1. cubic DyZr$_3$Ir$_2$ [Fd$\bar{3}$m]: r2SCAN meta-GGA bulk modulus 114 GPa